Simulation summary

Within r2SCAN+rVV10, F-covered α-quartz SiO<sub>2</sub>(0001) (9.7 F nm⁻²) with 5.6 HF nm⁻² adsorbed (1.44 nm² surface cell) (remark: a rebuilt layer, which a real surface needn't reach; from a provisional projection) is found to have an average F–Si ICOHP of added F bonded to 1 Si of -9.20 eV and an ICOBI bond index of the F–Si bonds, averaged over added F with Si coordination number 1 of 0.68.